{"compound": "Sb6Se2Te7", "space_group": "C2/m", "method": "r²SCAN+D3(BJ)", "effective mass of electrons [mₑ]": 0.13}
{"compound": "CdI2-type cobalt bromide", "method": "rVV10", "remark": "doubtful", "effective mass of electrons [mₑ]": 5.14}
{"compound": "WMoS2Te2", "system": "sheet, +1% biaxial strain in its plane", "method": "DFT-r2SCAN", "effective mass of electrons [mₑ]": 0.43}
{"compound": "LaTiNO2", "space_group": "Pmma", "method": "DFT-PBE", "effective mass of electrons [mₑ]": 0.49}
{"compound": "BaHfSi3O9", "space_group": "P-6c2", "system": "under biaxial strain of +1.6% in the (0001) plane, other dimensions fixed", "method": "mBJ", "remark": "doubtful", "effective mass of electrons [mₑ]": 2.45}
{"compound": "Sc2Ge2Se5", "space_group": "P-3m1", "method": "DFT-PBE", "effective mass of electrons [mₑ]": 0.24}
{"compound": "ordered Sc0.5Ga0.5N", "space_group": "P3m1", "method": "DFT-r2SCAN", "effective mass of electrons [mₑ]": 0.22}
{"compound": "molybdenum(VI) oxide", "system": "two-dimensional structure, biaxial in-plane strain ε = +0.75%", "method": "DFT-PBE", "effective mass of electrons [mₑ]": 0.74}
{"compound": "cadmium diphosphide", "space_group": "I4122", "method": "DFT-r2SCAN", "effective mass of electrons [mₑ]": 0.31}
{"compound": "zinc-blende ZnS", "system": "biaxial ε∥ = +1.2%, (001) plane", "method": "DFT-PBE", "effective mass of electrons [mₑ]": 0.17, "experiment": "unstrained ZnS (cubic, F-43m): electron mass 0.34 m_e"}
{"compound": "calcium carbonate", "space_group": "Pnma", "system": "biaxial ε∥ = +2.4%, (001) plane", "method": "PBE+D3", "effective mass of electrons [mₑ]": 1.37}
{"compound": "SnBiSbTe4", "space_group": "R3m", "method": "rVV10", "remark": "doubtful: the gap is so narrow that the bands may be inverted", "effective mass of electrons [mₑ]": 0.11}
{"compound": "layered perovskite LiLaNb2O7", "space_group": "I-4m2", "method": "AM05", "effective mass of electrons [mₑ]": 0.49}
{"compound": "SCl", "space_group": "Aea2", "method": "rev-vdW-DF2", "effective mass of electrons [mₑ]": 2.37}
{"compound": "Sc2GaAl2Sb5", "space_group": "Cc", "method": "DFT-PBEsol", "effective mass of electrons [mₑ]": 0.70}
{"compound": "K6ZnS4", "space_group": "P63mc", "method": "DFT-PBEsol", "effective mass of electrons [mₑ]": 0.35}